Computed values

crystal & system & functional & remark & result \\
\hline
cleavage of the Si–Ge bond by aqueous OH⁻ in the Si(GeH$_{3}$)(OH)$_{2}$-GeH$_{3}$ cluster model of SiGe & 2 extra explicit H2O, [etchant] = 1 M, associative pathway & ωB97M-V/SMD//B3LYP-D4 & this method missed its lab check; in ωB97M-V/SMD it lies below a neighboring minimum, so is no barrier from that side & Gibbs free energy of TS2 (Si–Ge bond cleavage) relative to the separated reactants at 25 °C -14.3 kJ mol⁻¹ \\
H$_{3}$O⁺-mediated In–As bond hydrolysis in In(OH)$_{2}$(H$_{2}$O)–AsH$_{2}$ (InAs cluster model) in aqueous solution & 1 M etchant, +6 explicit H2O, hydrolytic cleavage & ωB97M-V/C-PCM//B3LYP-D4 & this method missed its lab check; the vibrations don't confirm a saddle; includes the metal's uptake of water; the metal may hold too few waters & Gibbs free energy of TS2 (In–As bond cleavage) relative to the separated reactants at 25 °C -3.4 kJ mol⁻¹ \\
aqueous cleavage of the Sn-O bond of Sn(CH3)(OH)2-OSn(OH)2CH3 (a cluster model of a tin-oxo resist) by oxalic acid & extra explicit waters: 3, etchant: 1 M, path: new group binds to the metal first & ωB97M-V/C-PCM//B3LYP-D4 & this method missed its lab check; the vibrations don't confirm a saddle; includes the metal's uptake of water; the metal may hold too few waters; forms with a further bridge, which can be much lower, were left out & free energy of the second transition state (formation of the Sn–O bond) relative to the isolated reactants at 25 °C -39.9 kJ mol⁻¹ \\
aqueous hydrolysis of the germanium model compound GeH$_{2}$(GeH$_{3}$)-GeH$_{3}$ at the Ge-Ge bond & neat H₂O, direct path not via an adduct, 6 added explicit H₂O & ωB97M-V/C-PCM//B3LYP-D4 & this method missed its lab check; in ωB97M-V/SMD it lies below a neighboring minimum, so is no barrier from that side & Gibbs free energy of the second transition state (H transfer) relative to the separated reactants at 25 °C 167.0 kJ mol⁻¹ \\